crystal  space group  case  method  remark  result
Ge$_3$Al$_5$  Cmmm  -  SCAN  -  ΔH$_f$ 0.10 eV/atom
hafnium molybdate  P-3m1  -1.2% (0001) biaxial strain  rVV10  without LO-TO splitting  highest phonon wavenumber at q = 0 (without LO–TO splitting) 990 cm^-1
Pb$_2$CdSnSe$_4$  P2/m  -  r²SCAN  -  a 7.349 Å; lattice constant b 4.250 Å; c-axis length 7.393 Å; calculated density 7.332 g/cc; mean distance to the closest neighbouring atom 2.959 Å; interaxial angle β in the conventional cell 109.5 deg
Sr4Po3S  Pm-3m  -  r²SCAN  -  lowest ω$_{opt}$(Γ) (< 0 if imaginary) -47.27 cm^-1; relative permittivity ε$_r$ (electronic contribution, averaged over directions) 5.642; mean long-wavelength refractive index 2.375; Δn (n$_e$ − n$_o$) 0.000
CaAgAl$_4$  F-43m  -  AM05  doubtful  N(E) within ~0.2 eV of E$_F$ 0.680 states/eV per atom
CsNaSeF6  P312  -  PET-MAD-S 1.6+D3(BJ) (machine-learned potential)  -  ΔH$_f$ -2.37 eV/atom
TaSi$_2$C$_3$  P3m1  [0001] axis strained uniaxially by +2%  MACE-MPA-0 (machine-learned potential)  without LO-TO splitting  highest phonon wavenumber at q = 0 (without LO–TO splitting) 706 cm^-1
CaMgAgEu  F-43m  -  GGA-PBEsol  not the ground state  lowest ω$_{opt}$(Γ) (< 0 if imaginary) 62.87 cm^-1